Calculated properties

Formula; Symmetry; System; Functional; Remark; Migration barrier at -2% biaxial strain in the (001) plane in the most favourable orientation [eV]
cubic zinc sulfide; -; migration of the B interstitial, path: the lowest for long-range travel, charge +3; r2SCAN meta-GGA; "a rival form or path lies close; it may have changed its form; not checked against measurements"; 1.151
CaF2; Fm-3m; Pt migration by the interstitial mechanism, path: the lowest for long-range travel, charge 0; r2SCAN meta-GGA; "a rival form or path lies close; it may have changed its form; not checked against measurements"; 0.771